DFT results

- Pd2NiF8 (palladium nickel fluoride) (C2/m, No. 12), (100) surface, film 4.5 angstroms in thickness: DFT (r2SCAN) (remark: not the ground state) work function 7.40 eV
- intermetallic MgSc2Fe(110) slab (P4/mmm, No. 123), film 11.0 angstroms in thickness: r2SCAN+rVV10 work function 3.78 eV
- Ni2Co2GeSi3(110) slab (Fmm2, No. 42), film 4.4 angstroms in thickness: DFT (r2SCAN) (remark: doubtful) work function 4.86 eV
- BaPd2Au (R-3m), (11-20) surface, 11.6 Å film: DFT (PBEsol) work function 3.76 eV
- intermetallic Mg2Au3Bi(110) slab (P4/mmm, No. 123), film 7.1 angstroms in thickness: DFT (r2SCAN) work function 4.11 eV
- Ni8Sb (nickel antimonide) (I4/mmm, No. 139), (001) surface, film 7.2 angstroms in thickness: r2SCAN+rVV10 work function 4.94 eV
- intermetallic La3RuIn, slab cut parallel to the (10-10) plane, approximately 13 Å thick, indexed in the unit cell of the ordered structure: hybrid DFT (HSE06) work function 2.90 eV
- intermetallic V5Sn(100) slab (Cmmm, No. 65), film 8.7 angstroms in thickness: r2SCAN+D3(BJ) work function 4.82 eV
- PdZrAs2 (palladium zirconium arsenide) (P4/nmm, No. 129), (100) surface, film 9.7 angstroms in thickness: MGGAC work function 4.64 eV
- intermetallic FeRh3Al2(101) slab (P4/mmm, No. 123), film 5.6 angstroms in thickness: DFT (r2SCAN) work function 4.19 eV
- intermetallic SrNi2Ga2(101) slab (I4/mmm, No. 139), film 11.5 angstroms in thickness: DFT (PBEsol) work function 4.18 eV
- BaCa2Sn (Cmcm), (110) surface, 9.5 Å film: r2SCAN+SOC work function 3.16 eV
- MgCoGa2, (010) film, about 7 Å thick (on the ordered crystal's own axes), with Sn for the outermost Ga: DFT (r2SCAN) work function 4.70 eV
- Mn2BaPAs(100) slab (I4mm, No. 107), film 7.6 angstroms in thickness: DFT (PBEsol) work function 3.67 eV
- intermetallic OsGa2(001) slab (Fddd, No. 70), film 6.5 angstroms in thickness: LAK work function 4.45 eV
- intermetallic Fe6PtPdNi2(110) slab (P4mm, No. 99), film 7.5 angstroms in thickness: hybrid DFT (HSE06) work function 4.42 eV